[r2SCAN+rVV10 shifted to the HSE06 gap] Fr2IrCl6 (Fm-3m): 589 nm absorption coefficient due to k-conserving transitions = 0.00 per μm, theoretical maximum power conversion efficiency of a 0.5 μm thick solar cell from direct absorption = 18.3 %
[r2SCAN+rVV10] La₂Zr₂O₇(110) [Fd-3m] on top of La₃TaO₇(001) [Cmcm]: potential step due to the interface dipole = 0.19 eV
[r2SCAN+rVV10 with HSE06 band edges] film of PbTe(100) [Fm-3m] on CdCl₂(0001) [R-3m] (remark: this method missed its lab check): Ec(film) - Ec(substrate) = -0.47 eV
[r2SCAN] Sc4Au2O (I4/mmm), 197Au Mössbauer spectrum: quadrupole splitting (QS) at the Au site = 2.92 mm/s, Au-site Vzz = 27.5 ×10²¹ V/m², Au quadrupolar asymmetry parameter ηQ = 0.00
[r2SCAN] PdLa₈Ge₂ (C2/m, no. 12): Pd-site Vzz = -7.28 ×10²¹ V/m², Pd quadrupolar asymmetry parameter ηQ = 0.55, magnitude of the Pd quadrupole coupling constant = 116 MHz, maximum palladium nuclear quadrupole resonance (NQR) frequency = 33.1 MHz, Ge-site Vzz = 2.50 ×10²¹ V/m², Ge quadrupolar asymmetry parameter ηQ = 0.21
[G0W0@PBE] tetragonal BaTiO3 (P4mm), on the r2SCAN structure: calculated smallest direct band-gap energy Eg,dir = 3.86 eV; vs experimental value: smallest direct gap 3.05 eV (298 K, optical absorption)
[r2SCAN + SOC] CoZrAs₂ (P4/nmm, no. 129): magnetocrystalline anisotropy constant = 0.067 MJ/m³, magnetocrystalline anisotropy (MCA) = 0.027 meV per magnetic atom
[r2SCAN] Rh12IrPt3 (P4/mmm): Ir-site Vzz = -1.97 ×10²¹ V/m², Ir quadrupolar asymmetry parameter ηQ = 0.00, magnitude of the Ir quadrupole coupling constant = 38.8 MHz, maximum iridium nuclear quadrupole resonance (NQR) frequency = 19.4 MHz
[r2SCAN] Sr2Au3Sn6 (P-62m), 197Au Mössbauer spectrum: quadrupole splitting (QS) at the Au site = -0.70 mm/s, Au-site Vzz = -6.19 ×10²¹ V/m², Au quadrupolar asymmetry parameter ηQ = 0.62
[r2SCAN] Ta₂Y₅C₇ (Cmmm, no. 65): calculated band gap Eg = 0.0 eV
[r2SCAN] PtBaSi₄ (C2/m, no. 12): Pt-site Vzz = 6.99 ×10²¹ V/m², Pt quadrupolar asymmetry parameter ηQ = 0.44
[r2SCAN] GaAuCu (I4mm, no. 107), 197Au Mössbauer spectrum: quadrupole splitting (QS) at the Au site = -2.13 mm/s, Au-site Vzz = -20.1 ×10²¹ V/m², Au quadrupolar asymmetry parameter ηQ = 0.00
[r2SCAN] ScAlIrO6 (P-31c), 193Ir Mössbauer spectrum: quadrupole splitting (QS) at the Ir site = 0.91 mm/s, Ir-site Vzz = 5.87 ×10²¹ V/m², Ir quadrupolar asymmetry parameter ηQ = 0.05
[r2SCAN+rVV10 shifted to the HSE06 gap] BiLiOS (Pca2₁, no. 29): 589 nm absorption coefficient due to k-conserving transitions = 24 per μm
[r2SCAN + SOC] Ni2Pt5Cu2 (C2/m): orbital moment μL of Ni with magnetisation parallel to [4 0 −1] = 0.042 μB, orbital moment μL of Cu with magnetisation parallel to [4 0 −1] = -0.006 μB, orbital moment μL of Ni for b-axis magnetisation = 0.002 μB
[HSE06] ScAg₂Cs₃F₉ (P-3m1, no. 164): largest absolute integrated magnetization in any Ag atomic sphere = 0.33 μB, largest absolute integrated magnetization in any F atomic sphere = 0.20 μB
[r2SCAN+rVV10] AuYLa₂Te₅ (Cmc2₁, no. 36), 197Au Mössbauer spectrum: quadrupole splitting (QS) at the Au site = 1.48 mm/s, Au-site Vzz = 13.6 ×10²¹ V/m², Au quadrupolar asymmetry parameter ηQ = 0.41
[r2SCAN with HSE06 band edges] Cd5OS4 (I-4m2), interstitial S, in the growth that favours it most: ΔEf(q = +4) with the Fermi energy at the VBM = 0.81 eV, ΔEf(q = +3) with the Fermi energy at the VBM = 0.43 eV, ΔEf(q = +2) with the Fermi energy at the VBM = 0.28 eV
[r2SCAN + SOC] CuCo₃Sc₄ (P4/mmm, no. 123): magnetocrystalline anisotropy constant = -0.031 MJ/m³, magnetocrystalline anisotropy (MCA) = -0.0082 meV per magnetic atom
[r2SCAN] AuMnCr₂N (Pmm2, no. 25): magnitude of the Au quadrupole coupling constant = 70.6 MHz, maximum gold nuclear quadrupole resonance (NQR) frequency = 40.6 MHz
[r2SCAN] FeAl5 (I4/mcm): average QTAIM charge of Fe = -4.56 e
[GW (G0W0@HSE06)] AlYbLiF₆ (P-31c, no. 163): calculated band gap Eg = 6.4 eV
[r2SCAN] Mn₄YSi₂ (Cmmm, no. 65): Curie–Weiss θ = -1240 K
[r2SCAN + SOC] CoVTi₂ (P4/mmm, no. 123): magnetocrystalline anisotropy constant = -0.0025 MJ/m³, magnetocrystalline anisotropy (MCA) = -0.0004 meV per magnetic atom